- Al8 Co1 Sc2 in P4/mmm: GGA-PBEsol (remark: without LO-TO splitting) highest-frequency Γ mode without LO–TO splitting 387 cm^-1
- Ca2 Mg1 O4 Sr1 in Cmmm: MACE-MPA-0 (machine-learned potential) GH 64.06 GPa, Young's modulus E in the Hill approximation 158.8 GPa, maximum zone-centre phonon frequency ω_max of the modelled cell 465.9 cm^-1, isotropic Poisson ratio (VRH) 0.239, longitudinal sound velocity vl (polycrystalline) 6.973 km s⁻¹, transverse elastic wave velocity in the polycrystal 4.083 km s⁻¹
- Si1 Zn4 in Cmmm: WC DOS near EF (about ±0.2 eV) 0.304 states/eV per atom
- MoFe3Si2 in P4/mmm, +1.6% uniaxial strain along [001]: r²SCAN a-axis length 2.702 Å, c-axis lattice parameter 9.104 Å, density 7.985 g/cc, mean distance to the closest neighbouring atom 2.387 Å, minimum distance from Mo to its nearest neighbors 2.633 Å, longest Mo bond length in the first coordination shell 2.702 Å
- Hg1 S1 Sn1 Te1 in C2/m: DFT-LDA cell volume per atom 24.7 Å³/atom
- Al2B3N5 in R3m, -2.25% biaxial strain in the (0001) plane: r²SCAN+D3(BJ) cell volume per atom 7.3 Å³/atom
- Bi1 I1 Zn1 in Cmcm: PET-OMat-S+D3(BJ) (machine-learned potential) cell volume per atom 35.6 Å³/atom
- CaYCuAl in F-43m: GGA-PBEsol cell volume per atom 22.3 Å³/atom